Simulation summary

Task: estimate the r2SCAN, of the electrons alone, at long wavelengths result for monoclinic Li2O3Sn [C2/c].
Answer: real part of the refractive index 1.848 and optical birefringence 0.115

Q: What does r2SCAN, of the electrons alone, at long wavelengths give for GeHf3O8 [I-42m]?
A: The real part of the refractive index is 2.126 and the optical birefringence is 0.078.

Q: What does r2SCAN, of the electrons alone, at long wavelengths give for ordered Mg0.5Cd0.5Te [P-4m2]?
A: The real part of the refractive index is 2.459 and the optical birefringence is 0.013.

Task: estimate the HSE06, of the electrons alone, at long wavelengths result for Ba3La4O9 [R3].
Answer: real part of the refractive index 1.930 and optical birefringence 0.011

Task: estimate the r2SCAN, of the electrons alone, at long wavelengths result for pyrite-type CdSe2 [Pa-3].
Answer: real part of the refractive index 2.980 and optical birefringence 0.000

Q: What does r2SCAN, of the electrons alone, at long wavelengths give for perovskite KO3Ta?
A: The real part of the refractive index is 2.217 and the optical birefringence is 0.000.
When it is measured, the refractive index is 2.216 (single crystal).

Q: What does r2SCAN, of the electrons alone, at long wavelengths give for HfMgN2 [R-3m]?
A: The real part of the refractive index is 2.679 and the optical birefringence is 0.383.

Task: estimate the r2SCAN, of the electrons alone, at long wavelengths result for ordered Sr0.25Ca0.75O [Pm-3m].
Answer: real part of the refractive index 1.878 and optical birefringence 0.000

Task: estimate the HSE06, of the electrons alone, at long wavelengths result for MgMnO3 [R-3].
Answer: real part of the refractive index 2.208 and optical birefringence 0.334

Task: estimate the r2SCAN, of the electrons alone, at long wavelengths result for Ho2Ti2O7 [Fd-3m].
Answer: real part of the refractive index 2.326 and optical birefringence 0.000

Task: estimate the r2SCAN, of the electrons alone, at long wavelengths result for CaO4Te [Pbcn].
Answer: real part of the refractive index 1.803 and optical birefringence 0.141

Task: estimate the r2SCAN, of the electrons alone, at long wavelengths result for Ba3O5Si [I4/mcm].
Answer: real part of the refractive index 1.885 and optical birefringence 0.011